DFT results

We ran HSE06 on AlYGeO$_5$ (space group No. 55) and found that its calculated max. energy gap near E$_F$ is 5.952 eV and its calculated gap between the highest occupied and lowest unoccupied levels is 5.952 eV.